DFT results

C6H8N6O4 (P-1) was studied in r2SCAN+rVV10 shifted to the HSE06 gap, where its RI at 589 nm (55° from the c axis) equals 1.46, its RI at 589 nm (vibration direction 43° from b) equals 1.96 and its principal refractive index at 589 nm (29° from a) equals 2.00.
Within r2SCAN+rVV10 shifted to the HSE06 gap, triclinic HSCl7 (P-1) is found to have a RI at 589 nm (53° from the c axis) of 1.87, a principal refractive index at 589 nm (38° from a) of 2.08 and a RI at 589 nm (vibration direction 27° from b) of 2.39.
Within r2SCAN shifted to the HSE06 gap, monoclinic LiAcIrO5 (C2/c) is found to have a b-axis refractive index at 589 nm of 3.11, an index of refraction at 589 nm approximately perpendicular to the bc-plane of 3.23 and a RI at 589 nm (8° from the c axis) of 3.41.
SrCdBiH (P4/nmm) was studied in r2SCAN shifted to the HSE06 gap, where its ordinary-ray index of refraction at a wavelength of 589 nm equals 4.57 and its refractive index nc at 589 nm equals 4.74.